Formula & Symmetry & System & Theory & Total spin magnetic moment of the cell [μB] & Largest on-site spin moment [μB] \\
\hline
Cs3Rb2CuSb2 & R-3m, no. 166 & neutral vacant Sb site, 32-atom simulation cell & DFT (r2SCAN) & 1 & 0.063 \\